Calculated properties

DFT (r2SCAN) run on RhCu2Al3 [P-3m1] finished: B0 = 161 GPa
DFT (r2SCAN) run on Ag2Mn3S6 [C2/m] finished: B0 = 49 GPa
r2SCAN+rVV10 run on C2H6ClCuSe [P2_1/c, No. 14] finished: B0 = 15 GPa
r2SCAN+rVV10 run on Ba5AuBi2O [P4/mmm] finished: B0 = 34 GPa
DFT (r2SCAN) run on BaCrCoP2 [I-4m2, No. 119] finished: B0 = 64 GPa
r2SCAN+rVV10 run on Zr4PTe4 [C2/m] finished: B0 = 61 GPa
r2SCAN+rVV10 run on Ca4Bi3 [I-43d] finished: B0 = 39 GPa
DFT (r2SCAN) run on LiBC (lithium borocarbide) [P6_3/mmc, No. 194] finished: B0 = 159 GPa
DFT (r2SCAN) run on CoPt3 [Cmmm, No. 65] finished: B0 = 245 GPa
r2SCAN+rVV10 run on C24H24CoN6O4 [P-1, No. 2] finished: B0 = 21 GPa
DFT (r2SCAN) run on inverse spinel magnesium indium oxide [P4_122, No. 91] finished: B0 = 155 GPa
DFT (r2SCAN) run on HfZr3Fe4 [P4/mmm, No. 123] finished: B0 = 131 GPa
DFT (r2SCAN) run on ScZr2Rh9 [P4/mmm] finished: B0 = 221 GPa
DFT (r2SCAN) run on Pd9AuBi2 [P4/mmm, No. 123] finished: B0 = 152 GPa
DFT (r2SCAN) run on BiSnTaO6 [P-31c, No. 163] finished: B0 = 146 GPa
r2SCAN+U run on BaCo2V2O8 (barium cobalt vanadate) [R-3, No. 148] finished: B0 = 75 GPa